Calculated properties

Task: estimate the r²SCAN result for a P-on-Si substitution in β-trisilicon tetranitride (q = -1).
Answer: ⟨q_Bader⟩ over 3 N atoms at 1.6 Å from the defect centre -2.20 e, N Bader charge (one atom, 2.5 Å from the defect center) -2.21 e, ⟨q_Bader⟩ over 6 Si atoms at 2.9 Å from the defect centre 3.08 e, N Bader charge (one atom, 3.0 Å from the defect center) -2.30 e, Si Bader charge (one atom, 3.5 Å from the defect center) 3.07 e and N Bader charge (one atom, 3.6 Å from the defect center) -2.31 e

Q: What does r²SCAN on r²SCAN+rVV10 geometries give for a Cl atom (in BCl2; bonded to B; one of 2 alike) of reacted BCl3 (split into BCl2 (on Si) and Cl (on Si)) on pristine p(2×2)-reconstructed Si(100) with buckled dimers (adsorbed at an areal density of 0.85/nm²) (remark: other products may be lower)?
A: The Bader charge on Cl in the ground state is -0.69 e, the Q_Bader of Cl (final state, incl. core-hole charge) is 0.01 e, the extra electrons in the adsorbate's Bader volumes with the core hole relative to the ground state (overestimate of charge transfer) is 0.39 and the initial-state Cl 2p3/2 CLS range over like atoms (max − min) is 0.07 eV.

Task: estimate the r²SCAN result for a Zn atom (bonded to 5 O; 3.81 Å from the defect) at interstitial H (charge +1; as a hydroxyl; nearest metals Ga at 2.4 Å, Zn at 2.4 Å, Zn at 2.6 Å, Ga at 3.2 Å and Zn at 3.4 Å) in amorphous In-Ga-Zn-O (In:Ga:Zn = 1:3:6) (remark: not checked against measurements; a learned potential made the glass; without the cell's charged background, about 0.2 eV higher per unit of positive charge; with the core hole its sign may differ).
Answer: Zn 1s XPS binding energy shift (initial-state approximation) referenced to the mean of all Zn sites in the defect-free film 0.09 eV and change in the atom's initial-state Zn 1s binding energy on introducing the defect 0.07 eV

Q: What does transition-state theory on optB88-vdW//r²SCAN+rVV10 give for the reaction [C5H7N2]* + Ru(tmm)(CO)3 → [C5H7N2]Ru(tmm)(CO)2* + CO (Ru(tmm)(CO)3 = tricarbonyl(trimethylenemethane)ruthenium) at a full inhibitor layer of 1,3-dimethylimidazol-2-ylidene (bound by IMe → C5H7N2* + ½ H2; 3.8 per nm²) on clean Ru(0001) surface (1.57 nm² supercell, gas pressure 10 Pa) (remark: not checked against measurements; from a constrained structure, not a true saddle; the final products' energy is unknown; with estimated vibrations)?
A: The common logarithm of the net per-site reaction rate in s⁻¹ at 150 °C, competition from other reactions ignored is -46.8, the common logarithm of the net per-site reaction rate in s⁻¹ at 250 °C, competition from other reactions ignored is -38.1 and the common logarithm of the net per-site reaction rate in s⁻¹ at 350 °C, competition from other reactions ignored is -32.2.